Ti$_4$InC$_2$ (Cmcm, No. 63) by DFT (r2SCAN) -> volume 14 Å³ per atom
Sc2CoZn (P4/mmm) by DFT (r2SCAN) -> magnetic moment 0.0 μB per atom